DFT results

film of ScSi (010) [Cmcm] on AlInAs2 (100) [P-4m2] [zincblende (110)]
functional: r2SCAN+rVV10
shortest nearest-neighbor distance across the interface: 2.59 Å
interfacial dipole: -1.79 eV

film of MgAg (100) [Pm-3m] on GaBO3 (10-14) [R-3c]
functional: r2SCAN+rVV10
shortest nearest-neighbor distance across the interface: 1.93 Å
interfacial dipole: -1.22 eV